DFT results

Ru(0001) (clean), band of the bend of CH bonded to two C, Pt and Ru (mixed with the C-C stretch of CH bonded to two C, Pt and Ru; the 2nd highest in wavenumber of 8 such; 2 modes per cell) at the reacting site after the step Pt(MeCp)Me3 → C9H15Pt* + H* (Pt(MeCp)Me3 dissociates at a C-H bond of the ring's methyl), 1.0 nm² cell; r2SCAN+rVV10 (remark: the product may have lower forms); relative contribution of the named vibration to the band: 55 %
aqueous [Ce(NO3)(H2O)8]³⁺ ion, tricapped trigonal prismatic, singlet, ligand bound by 1 O; ligand, in any protonation state: nitrate; ωB97M-V/SMD//B3LYP-D4 with 12 explicit outer waters; total intrinsic atomic orbital (IAO) charge on the outer waters: 0.94 e
α-quartz SiO2 (P3221, trigonal), Zr-As pair (Zr_Si–As_Si), charge 0, spin 1/2, about C1 symmetry, nucleus: O with 1 As at 1.72 Å and 1 Zr at 1.98 Å, 1.72 Å from the atom with the most spin; r2SCAN on HSE06 geometries (remark: this charge is never the stable one); ¹⁷O quadrupole coupling constant: -6.20 MHz; integrated spin magnetization in the atom's Voronoi volume: 0.025 electrons
bare monoclinic ZrO2(-111), Cl atom (in ClOS; bonded to S, and to Zr of the surface) of reacted SOCl2 (split into ClOS (on O and Zr) and Cl (on Zr)), coverage 0.75 per nm²; PBEsol ΔSCF on r2SCAN+rVV10 geometries (remark: not checked against measurements; other products may be lower); Cl 2p3/2 core-electron binding energy shift (ΔCEBE) relative to Cl bound to S in an isolated SOCl2 molecule: -2.48 eV
aqueous conversion of [Ba(NH3)(OH)(H2O)6]⁺ (distorted dodecahedral, singlet) to [Ba(NH3)(OH)(H2O)5]⁺ (capped octahedral, singlet), balanced by liquid water; ωB97M-V/SMD//B3LYP-D4 with no outer waters (remark: not checked against measurements); ΔG⦵ at 25 °C: 13.0 kJ mol⁻¹
amorphous Ga-Zn oxide (Ga:Zn = 1:1), O atom (bonded to 2 Ga and 1 Zn; 2.76 Å from the defect) at an O vacancy with one H 2.8 Å away (charge -1; as H on metal; the missing O was bonded to 2 Ga and 1 Zn; the metals nearest to the vacant site are Ga at 1.5 Å, Zn at 1.9 Å, Ga at 2.1 Å, Zn at 3.3 Å and Ga at 3.4 Å); LAK on r2SCAN geometries (remark: such values missed their lab check; a learned potential made the glass; metals trap two of the electrons); C_Q(¹⁷O): 4.72 MHz
AlOs (Pm-3m, cubic), vacancy-assisted Mo migration, on Al's site, paired with a vacancy of Al; DFT (r2SCAN) (remark: in the lowest pair an atom of Os has filled the Al vacancy and left its own site empty); Q_Bader(Mo), lowest-energy state: 0.98 e; Mo magnetic moment in the lowest-energy configuration: 0 Bohr magnetons; relaxation volume in the lowest-energy state: 1.5 Å^3; minimum Mo-Os distance in the ground state: 2.57 Å; minimum Mo-Al distance in the ground state: 2.92 Å
P diffusion along the coincidence interface of Rh(111) with Al-terminated α-Al2O3(0001), matched at 3:1 surface cells, rotated by 30°, Al2O3 strained by -2.2% and -2.2%; DFT (PBEsol) (remark: the same calculation in r2SCAN missed its lab check; an idealized interface; the cell's two interfaces act on each other across the thin layer); energy of the segregated solute minus that at its most stable site in bulk Rh: -0.87 eV
GaN, Ce-for-Ga substitution (Ce_Ga), charge +1, no free-carrier scattering, 1e20 defects/cm³, averaged over directions; HSE06 (partly with r2SCAN force constants) + T-matrix and Boltzmann transport (remark: the same calculation in r2SCAN missed its lab check on dopants that give free carriers; the defect's scattering is probably a little low); κL at 200 K: 123 W/(m K); κL at 400 K: 76.2 W/(m K); κL at 600 K: 56.9 W/(m K)
4H-SiC (P63mc), C on Si's site next to interstitial C, 4H polytype, charge -1, spin 1/2, on the quasi-cubic site of Si, about Cs symmetry, nucleus: Si with 4 C at 1.88 Å, 2.72 Å from the atom with the most spin, mean of 2 alike; DD-PBE0 on HSE06 geometries (remark: the isotropic part lacks core polarization); isotropic hyperfine constant a(²⁹Si): -63.7 MHz; ²⁹Si dipolar hyperfine coupling T (A∥ = a_iso + 2T): -3.55 MHz
β-Si3N4(0001) with 6.0 NH2/nm² and 6.0 NH/nm², band of the rock of CH2 bonded to C and N (mixed with the rock of CH3 bonded to C; rock of CH3 bonded to N; the higher in wavenumber of 2 such; one mode per cell) at the reacting site after the step N-Hf(NH2)(NEtMe)2* + NH3 → N-Hf(NH2)2(NEtMe)* + HNEtMe (earlier: Hf(NEtMe)4 binds at N-H and loses NEtMe as HNEtMe, then NH3 replaces the grafted group's NEtMe with NH2, releasing HNEtMe), 1.5 nm² cell; r2SCAN+rVV10 (remark: such values missed their lab check in r2SCAN+rVV10; the product may have lower forms); harmonic vibrational wavenumber ν̃: 1164 cm⁻¹
amorphous GeS2 network, one Cl2 molecule, at one cell's lowest site, centred 3.15 Å from the nearest atom of the undisturbed glass, closest contact Cl to S 3.07 Å; PBE0-D3(BJ) on r2SCAN+rVV10 geometries (remark: not checked against measurements; a learned potential made the glass; for the intact gas, which may also react with the glass); solution energy E_sol (gas-phase reference, negative = bound): -0.51 eV